Calculated properties

Compound; Space group; System; Functional; Result
MgSn2O5; Cmc21; neutral vacant Sn site (site 2 of 2), 32-atom cell, chemical potentials of the pure elements; SevenNet-0 (machine-learned potential); E_form 7.41 eV
chalcopyrite ZnSnP2; -; Sc substitutional on Zn, substituted fraction x = 1/10; PBEsol; energy of substitution -0.15 eV
(010) Cs2TlSb surface; P21/m; 7.1 Å thick film; LDA; CBM depth below vacuum 2.21 eV
(100) BaSbO2Cl surface; Cmcm; 5.8 Å thick film; r2SCAN; ionization energy 6.26 eV